Ga diffusion along the Σ9 (221)[1-10] symmetric tilt grain boundary in fcc Al
functional: RPBE
remark: the same calculation in r2SCAN missed its lab check
vacancy-mediated migration barrier of substitutional Ga on Al sites along [1-10], as an Ga–vacancy pair: 0.26 eV
vacancy-mediated migration barrier of substitutional Ga on Al sites along [11-4], as an Ga–vacancy pair: 0.28 eV
migration energy of the Ga interstitial or interstitialcy along [1-10]: 0.33 eV
migration energy of the Ga interstitial or interstitialcy along [11-4]: 0.50 eV